DFT results

compound & case & functional & remark & out-of-plane polarisation at the film centre normalised to the bulk value [%] \\
\hline
a shorted capacitor of tetragonal (P4mm) PbZr0.5Ti0.5O3 (001) between Co-ended CoAl(001) electrodes & 16 cation planes thick, ending in (Zr,Ti)O2 below and PbO above, ordered alloy, CsCl-type CoAl strained to fit the film, abrupt single-domain model, polarized away from the top interface & r2SCAN+rVV10 & not checked against measurements; a band edge is near the Fermi level in r2SCAN+rVV10, so carriers may spill into the film & 88 \\
a shorted capacitor of polar (Pca21) ZrO2 (111) between Ru(0001) electrodes & 6 cation planes thick, hcp Ru strained to fit the film, abrupt single-domain model, polarization counted from cubic fluorite, with 1/2 O removed for each outermost cation at its top interface, polarized toward the top interface & r2SCAN+rVV10 & not checked against measurements & 93 \\
a shorted capacitor of wurtzite Al0.67Sc0.33N (0001) on Pt(111) and under W-ended WN(0001) & 8 cation planes thick, ordered alloy with zigzag chains of the rarer cation, fcc Pt and NiAs-type WN strained to fit the film, abrupt single-domain model, polarized away from the top interface & r2SCAN+rVV10 & not checked against measurements & 107 \\